{"formula": "CoCu6O8", "sg": "Fm-3m, #225", "xc": "r2SCAN+U", "magnetization M [μ_B/atom]": 0.07}
{"formula": "PtBa2RbO4", "sg": "I4/mmm, #139", "xc": "DFT (r2SCAN)", "magnetization M [μ_B/atom]": 0.00}
{"formula": "C4H12Cl9NW3", "sg": "P-3m1", "xc": "r2SCAN+rVV10", "magnetization M [μ_B/atom]": 0.00}
{"formula": "RhCo2S4", "sg": "Imma, #74", "xc": "DFT (r2SCAN)", "magnetization M [μ_B/atom]": 0.00}
{"formula": "Li5FeBr8", "sg": "Cmmm", "xc": "r2SCAN+U", "magnetization M [μ_B/atom]": 0.00}
{"formula": "VCrO4", "sg": "P21, #4", "xc": "r2SCAN+U", "magnetization M [μ_B/atom]": 0.50}
{"formula": "USr2P3", "sg": "C2/m, #12", "xc": "r2SCAN+rVV10", "magnetization M [μ_B/atom]": 0.00}
{"formula": "NpCeSr2As4", "sg": "P2/m, #10", "xc": "r2SCAN+rVV10", "magnetization M [μ_B/atom]": 0.00}
{"formula": "V2GeN", "sg": "P63/mmc, #194", "xc": "DFT (r2SCAN)", "magnetization M [μ_B/atom]": 0.00}
{"formula": "CaVO3", "sg": "P-1", "xc": "r2SCAN+U", "magnetization M [μ_B/atom]": 0.20}
{"formula": "RuVNb14", "sg": "P4/mmm, #123", "xc": "DFT (r2SCAN)", "magnetization M [μ_B/atom]": 0.00}
{"formula": "MoCrIr2", "sg": "P4/mmm", "xc": "DFT (r2SCAN)", "magnetization M [μ_B/atom]": 0.00}
{"formula": "Al3FeTi2", "sg": "P63/mmc, #194", "xc": "DFT (r2SCAN)", "magnetization M [μ_B/atom]": 0.00}
{"formula": "CrLuF6", "sg": "Fm-3m, #225", "xc": "r2SCAN+U", "magnetization M [μ_B/atom]": 0.00}
{"formula": "SnTi3", "sg": "I4/mmm, #139", "xc": "DFT (r2SCAN)", "magnetization M [μ_B/atom]": 0.00}
{"formula": "Sn2MnCl6", "sg": "P42/mnm, #136", "xc": "r2SCAN+U+rVV10", "magnetization M [μ_B/atom]": 0.00}